DFT results

SiHF3 adsorbed on the (110) facet of Mo3Si with Si as the terminating layer
functional: r2SCAN+rVV10//rev-vdW-DF2
remark: the same calculation in rev-vdW-DF2 missed its lab check on binding energies
Gibbs adsorption energy within the harmonic approximation at 200 °C and 10 Pa: 0.29 eV
Gibbs adsorption energy within the harmonic approximation at 300 °C and 10 Pa: 0.54 eV
Gibbs adsorption energy within the harmonic approximation at 400 °C and 10 Pa: 0.79 eV

one layer of PtS2 placed on one layer of In2Se3 in its polar α phase, 2×2 on √3×√3 cells, rotated by 30°, the polar layer strained to fit, the polar layer's dipole towards PtS2, which lies on its fourfold side
functional: HSE06-D3(BJ) on r2SCAN+rVV10 geometries
remark: not checked against measurements
electrostatic potential step ΔV (upper minus lower vacuum): 1.330 V

β-Si3N4(0001) with 6.0 NH2 and 6.0 NH per nm², reaction N-SiH2I* + NH2 → N-SiHI* + NH3 (hydrogen abstraction by a radical; following N-H* + SiH2I2 → N-SiH2I* + HI; the grafted Si is bonded to one NH of the surface), 1.50 nm² cell
functional: rev-vdW-DF2//r2SCAN+rVV10
remark: not checked against measurements; no other adsorption site was searched
pre-reaction adsorption energy (negative = energetically favorable): -0.25 eV

Si(100)(2×1) with two Cl atoms per dimer (one on each Si), etch step (*Si)2(*SiCl)SiCl + HCl(g) → (*Si)2SiCl2 + *SiHCl (HCl breaking the Si-Si dimer bond; doped with P; P in place of a subsurface Si, two bonds from the site), 1.18 nm² cell
functional: r2SCAN+rVV10
remark: a state is metallic, and so sensitive to the k-mesh
change in surface-normal dipole per cell at the TS vs. the pre-reaction surface (outward positive): -0.17 e Å
net charge on the reacting Cl atom at the transition state from Hirshfeld population analysis: -0.21 e
net charge on the reacting H atom at the transition state from Hirshfeld population analysis: -0.04 e

the reaction Rh(C2H5)(CO)2* → Rh(C2H4)(CO)2* + H* on Rh(111)
functional: r2SCAN+rVV10//rev-vdW-DF2
remark: this method puts whole depositions too far uphill; the slab's lower magnetic state isn't used
energy change of the surface reaction, each species adsorbed on its own: -0.45 eV

gaseous N,N'-diisopropyl-N'',N''-dimethylguanidine (Hguan), N atom (bonded to 2 C), isolated molecule
functional: PBEsol ΔSCF on r2SCAN+rVV10 geometries
N 1s BE (vs. E_vac, one-point calibration to experiment): 402.79 eV
shift in N 1s core ionisation energy relative to nitrogen attached to 3 H in NH3 gas: -2.73 eV

isolated Fe⁰–Nb⁰ atom pair, lowest electronic state found, the interaction energy over the bare nuclei's repulsion
functional: scalar-relativistic r2SCAN
remark: not checked against measurements
V(r)/[Z₁Z₂e²/(4πε₀r)] at a separation of 0.25 Å: 0.176
V(r)/[Z₁Z₂e²/(4πε₀r)] at a separation of 0.3 Å: 0.138
V(r)/[Z₁Z₂e²/(4πε₀r)] at a separation of 0.35 Å: 0.107
V(r)/[Z₁Z₂e²/(4πε₀r)] at a separation of 0.4 Å: 0.0855
V(r)/[Z₁Z₂e²/(4πε₀r)] at a separation of 0.45 Å: 0.0689
V(r)/[Z₁Z₂e²/(4πε₀r)] at a separation of 0.5 Å: 0.0558

H interstitial in 3:1:2 (In:Ga:Zn) amorphous In-Ga-Zn oxide, 168-atom sample no. 7
functional: DFT-r2SCAN
remark: a learned potential made the glass; not checked against measurements; the RPA puts such levels lower in energy; the trap may ionise in a larger cell
E_CBM − ε(+1/-1), each charge state in its own ground-state site: -0.81 eV

gas-phase ion-pair dissociation e⁻ + SiCl3(O2CH) → SiCl2(O2CH)⁺ + Cl⁻ + e⁻
functional: ωB97M-V//ωB97X-D3(BJ)
remark: not checked against measurements
thermochemical threshold at 0 K: 7.81 eV

monoclinic hafnium oxide in P21/c, Sn_{Hf}–Si_{Hf} complex, charge -2
functional: DFT-r2SCAN
remark: such values missed their lab check
initial-state ΔEB(O 1s) w.r.t. perfect crystal (one atom at r = 3.0 Å from defect center, higher-valued of 2 site types at this r): 0.12 eV
initial-state O 1s BE shift vs. pristine bulk (one atom, 3.1 Å from defect center): -0.66 eV
initial-state O 1s BE shift vs. pristine bulk (one atom, 3.7 Å from defect center): -0.78 eV
initial-state O 1s BE shift vs. pristine bulk (one atom at 3.8 Å from the defect center, lower-valued of 2 distinct environments there): -1.38 eV
initial-state ΔEB(O 1s) w.r.t. perfect crystal (one atom at r = 3.8 Å from defect center, higher-valued of 2 site types at this r): -0.18 eV
initial-state O 1s BE shift vs. pristine bulk (one atom, 3.9 Å from defect center): -0.30 eV

one F atom replacing one O atom in amorphous Ga-Zn oxide (Ga:Zn atomic ratio 5:1), at an O site originally bonded to Ga at 1.81 Å, Ga at 1.87 Å, Ga at 1.96 Å
functional: DD-PBE0
remark: a learned potential made the glass; not checked against measurements; one site in one model
energy change on filling the oxygen vacancy from ½F2 (charge 0 before and +1 after, Fermi level at the conduction band edge, negative if favourable): -3.15 eV
energy change on filling the oxygen vacancy from ½F2 (charge +2 before and +1 after, Fermi level at the conduction band edge, negative if favourable): -5.91 eV

gaseous Mn(iPrCp)2
functional: PBE0-D3(BJ)
remark: a ground state's spin is unsure
energy of the sextet relative to the doublet: -19.8 kJ/mol

reaction Ru(chd)* → Ru* + chd* on Al-terminated RuAl(100) precovered with 9.3 Al per nm², 1.07 nm² cell, chd: 1,3-cyclohexadiene
functional: r2SCAN+rVV10//rev-vdW-DF2
remark: this method puts whole depositions too far uphill
energy change of the surface reaction, each species adsorbed on its own: 0.96 eV

gas-phase ion-pair formation e⁻ + MoCp2(NH2) → MoCp2⁺ + NH2⁻ + e⁻
functional: B2GP-PLYP-D3(BJ)//ωB97X-D3(BJ)
remark: not checked against measurements
thermochemical threshold at 0 K: 7.72 eV

Li2LaTa2O7 in I4/mmm, r2SCAN structure
functional: DFT-HSE06
mean Fermi velocity vF: 7.58 ×10⁵ m/s

HfZrO4 in Pc, C on O's site next to C on O's site, polar orthorhombic phase, Hf and Zr in alternate (001) planes, charge +2, on the O site with 2 Hf at 2.04 to 2.13 Å and 1 Zr at 2.17 Å and the O site with 2 Hf at 2.04 to 2.14 Å and 1 Zr at 2.17 Å
functional: DFT-r2SCAN
remark: leaves out electrons in basins with no nucleus
Bader effective charge of an individual Hf atom at a distance of 2.1 Å from the defect center: 2.54 e
Bader effective charge of an individual O atom at a distance of 2.5 Å from the defect center: -1.31 e
Bader effective charge of an individual Hf atom at a distance of 2.5 Å from the defect center: 2.61 e
Bader effective charge of an individual Zr atom at a distance of 2.6 Å from the defect center: 2.62 e
Bader effective charge of an individual O atom at a distance of 2.6 Å from the defect center: -1.32 e
Bader effective charge of an individual O atom at a distance of 2.7 Å from the defect center: -1.31 e